- Lu4AsTe3 in No. 65, pressure: 1 GPa: HSE06 mean density of states in a window of roughly ±0.2 eV centred on E_F 0.314 states/eV per atom
- Sr2MgNbO6 in C2/m, -1.5% biaxial strain in the (001) plane: PBEsol computed band gap 0.00 eV
- Pt3Se2 in R32: PBEsol lowest zone-center optical phonon frequency (negative if imaginary) 100.6 cm⁻¹
- C4H4As8 in No. 14: rVV10 directionally averaged hole effective mass (harmonic mean) 0.950 m_0